{"compound": "HfO2 with the monoclinic P21/c structure, Na acceptors on 6.25% of the cation sublattice, O-site vacancies (4.69%) providing charge compensation", "system": "fully relaxed Hf30Na2O61 supercell, one special quasi-random structure", "method": "LDA", "direction-averaged clamped-strain static permittivity": 16.5, "smallest principal static relative permittivity, strain-clamped": 14.1, "intermediate principal static dielectric constant at constant strain": 17.3, "greatest principal value of the static relative permittivity tensor at zero strain change": 18.1}
{"compound": "baddeleyite-type HfO2", "system": "aluminum–vacancy defect pair (Al_Hf–V_O), 3-fold Hf-coordinated O site, mean distance 2.08 Å, total magnetic moment 1 μB for q = 0 and 0 μB for q = -1, metastable configuration for q = -1", "method": "DD-r2SCAN", "remark": "such values missed their lab check", "E(q = 0, Req of q = -1) − E(q = 0, Req of q = 0) [eV]": 1.08, "dimensionless Huang–Rhys coupling constant S for the defect relaxing in charge state 0 from its charge -1 geometry": 33, "effective phonon frequency ħΩ for charge state 0 in the 0/-1 configuration coordinate diagram [meV]": 27, "E(q = -1, Req of q = 0) − E(q = -1, Req of q = -1) [eV]": 0.95, "dimensionless Huang–Rhys coupling constant S for the defect relaxing in charge state -1 from its charge 0 geometry": 30, "effective phonon frequency ħΩ for charge state -1 in the 0/-1 configuration coordinate diagram [meV]": 25}
{"compound": "Co", "space_group": "Fm-3m", "system": "step along [011] on the (100) surface, unreconstructed, one layer high, from the vicinal (7 -1 1) surface with terraces 8.6 Å wide, mean over the Co atoms with 8 neighbours within 2.94 Å", "method": "PBEsol", "outward displacement from the bulk position normal to the vicinal surface [angstrom]": -0.06, "mean bond-length relaxation (d − d_bulk)/d_bulk [%]": -1.1, "εd − EF (occupied states only) [eV]": -2.08, "site-resolved magnetic moment [μ_B]": 1.81}
{"compound": "amorphous Ga-Zn oxide (Ga:Zn = 2:1)", "system": "O atom (bonded to 2 Ga and 1 Zn at 1.79 to 1.96 Å), defect-free, quenched sample 3", "method": "HSE06 on r2SCAN geometries", "remark": "such values missed their lab check; a learned potential made the glass; the sign means little, as η is near 1", "electric quadrupole coupling constant C_Q of the O-17 nucleus [MHz]": 4.58}
{"compound": "HfSiO4", "space_group": "I41/amd", "system": "F on O's site next to a vacancy of Hf, charge 0, spin 1/2, about C1 symmetry, nucleus: Hf with 8 O at 2.11 to 2.27 Å, 4.17 Å from the atom with the most spin", "method": "r2SCAN on HSE06 geometries", "remark": "this charge is never the stable one", "local spin population from Voronoi analysis [electrons]": 0.000}
{"compound": "bare CaO(100)", "system": "top Ca atom (originally bonded to 5 O) carrying 1 tfac (the surface has 1 H on its O atoms; tfac = trifluoroacetylacetonate), 1.37 nm² cell", "method": "r2SCAN+rVV10", "Ca Bader charge [e]": 1.56, "sum of the Bader charges of the ligands [e]": -0.95, "outward atomic displacement of Ca [angstrom]": 0.11, "shortest Ca-surface bond distance, d_min [angstrom]": 2.31, "Nb(Ca–surface), remaining": 5}
{"compound": "(101) surface of α-cristobalite SiO2 with 4.9 Q³ silanols/nm²", "system": "band of the Hf-O stretch of O bonded to Hf and Zr (mixed with the Zr-O stretch of O bonded to Hf and Zr; one mode per cell) at the reacting site after the step Zr-O-H* + HfCl4 → Zr-O-HfCl3* + HCl (earlier: ZrCl4 binds at O-H and loses Cl as HCl, then H2O replaces the grafted group's Cl with OH, releasing HCl (three times)), 1.6 nm² supercell", "method": "rev-vdW-DF2", "remark": "such values missed their lab check in r2SCAN+rVV10; the product may have lower forms; less sure, as it couples to atoms that were held", "harmonic vibrational frequency [1/cm]": 606}
{"compound": "pristine C54 TiSi2(001)", "system": "surface Si atom (bonded to Si and 4 Ti, and to W of the adsorbate; level with the adsorbate-free surface's top heavy atom) beside intact adsorbed W(NtBu)2(NMe2)2, adsorbed at a surface density of 0.64 × 10¹⁴ per cm²", "method": "r2SCAN+rVV10", "remark": "the thin slab distorts; the surface is metastable, as it has a lower form; partly dissociated, with a bond stretched by over 18%; a bond of the surface opens", "silicon–silicon bond length [angstrom]": 2.51, "distance from Si to its nearest bonded Ti neighbour [angstrom]": 2.59, "longest Si–Ti bond length [angstrom]": 2.72, "d(Si–W_ads) [angstrom]": 2.55}
{"compound": "transition state of the gas-phase protolysis WHCp2I + HI → WCp2I2 + H2", "system": "S = 0 pathway", "method": "ωB97X-D3(BJ)", "interatomic distance R(W-H) of the cleaving bond [angstrom]": 2.59, "Mayer bond order of the scissile tungsten–hydrogen bond": 0.15, "interatomic distance R(H-I) of the cleaving bond [angstrom]": 2.63, "Mayer bond order of the scissile hydrogen–iodine bond": 0.00, "forming W–I bond length [angstrom]": 3.61, "MBO of the forming W–I bond": 0.48}
{"compound": "Si(100)-(2×1), with one Cl on each dimer atom", "system": "etch step Cl(g) → Cl (on its neighbour Si), with none of the surface's bonds parted (the first reaction of Cl• near the Si-Si back bond of (*O)(*Si)(*SiCl)SiCl; O inserted in one of its back bonds), 1.18 nm² cell", "method": "rev-vdW-DF2//r2SCAN+rVV10", "remark": "not checked against measurements; without the halogen atom's spin-orbit coupling", "reactant adsorption energy before reaction (negative means binding) [eV]": -0.40}
{"compound": "PtAl2", "space_group": "Fm-3m", "system": "interstitial F, most stable site, F next to 2 Al, host Pt displaced off the lattice sites, F taken from F2 gas", "method": "r2SCAN+rVV10 on rescaled r2SCAN geometries", "remark": "not checked against measurements; the lowest interstitial has a host atom off its site, which may take a high barrier to reach; in the undisturbed crystal it would dissolve less, bind to vacancies more strongly and perhaps move faster", "solution energy without ZPE correction [eV]": -2.46, "ZPE-corrected solution energy (ZPE from r2SCAN) [eV]": -2.44}
{"compound": "HCOO adsorbed on Rh(211) precovered with 1.7 acac per nm²", "system": "1.78 nm² cell, acac: acetylacetonate", "method": "optB88-vdW//rev-vdW-DF2", "remark": "the same calculation in rev-vdW-DF2 missed its lab check on clean surfaces", "energy of formation from H2O(g), CH4(g) and H2(g) [eV]": 0.54}
{"compound": "4H-SiC", "system": "arsenic–carbon defect pair (As_Si–C_i), polytype 4H, total charge Q = 0, local symmetry Cs", "method": "r²SCAN", "C–C bond length at the defect [angstrom]": 1.402, "net integrated spin magnetization [μ_B]": 1}
{"compound": "CdSe", "space_group": "F-43m", "system": "brittle cleavage parallel to the (111) crystallographic plane, cleavage between adjacent Cd and Se planes spaced 2.65 Å apart", "method": "r²SCAN", "traction at a rigid opening displacement of 1.4 Å [GPa]": 7.03, "traction at a rigid opening displacement of 1.9 Å [GPa]": 4.16, "traction at a rigid opening displacement of 2.6 Å [GPa]": 2.10, "traction at a rigid opening displacement of 3.6 Å [GPa]": 0.80}
{"compound": "monoclinic (P21/c) HfO2 with Ba on 3.12% of the cation sites and Ta on 6.25% of the cation sites", "system": "stress-free, one quasi-random Hf29Ta2BaO64 cell", "method": "r2SCAN+rVV10", "ECN(O)": 3.3, "average bond length of O [angstrom]": 2.123}
{"compound": "bare Ru(0001) surface", "system": "N atom (bonded to 2 C and Hf, and to Ru of the surface; one of 3 alike) of intact adsorbed HfCp(NMe2)3, adsorbed at a surface density of 0.99 × 10¹⁴ per cm²", "method": "r2SCAN ΔSCF on r2SCAN+rVV10 geometries", "remark": "not checked against measurements", "core-level N 1s binding-energy shift (relative to N bonded to 2 C and Hf in gaseous HfCp(NMe2)3, a mean over 3 such atoms, after adding the adsorbate-free surface's work function) [eV]": 1.13, "initial-state part of the N 1s shift (relative to N bonded to 2 C and Hf in gaseous HfCp(NMe2)3, a mean over 3 such atoms, after adding the adsorbate-free surface's work function) [eV]": 3.40, "final-state (screening) part of the N 1s shift (relative to N bonded to 2 C and Hf in gaseous HfCp(NMe2)3, a mean over 3 such atoms, after adding the adsorbate-free surface's work function) [eV]": -2.27}